When C$_{4}$H$_{10}$Cl$_{2}$N$_{10}$Zn in No. 15 (at 16 GPa) is calculated with HSE06, the calculated minimum direct energy gap is 5.521 eV.

When PtNi in No. 38 (-0.5% uniaxial strain along [001]) is calculated with r2SCAN, the cell parameter a is 4.335 Å, the b lattice parameter is 7.967 Å, the c-axis length is 4.616 Å, the ρ$_{calc}$ is 15.86 g cm⁻³, the mean nearest-neighbour distance is 2.585 Å and the d$_{min}$(Pt–first shell) is 2.558 Å.

When double perovskite Ba2MnWO6 in Fm-3m is calculated with r2SCAN (remark: not the ground state), the bulk elastic modulus is 137 GPa.

When Al$_{4}$InN$_{2}$P$_{3}$ in No. 160 (-1% biaxial strain in the (0001) plane) is calculated with r2SCAN, the E$_{strained}$ − E$_{unstrained}$ is 2.563 meV atom⁻¹ and the average in-plane stress (tensile positive) is -2.309 GPa.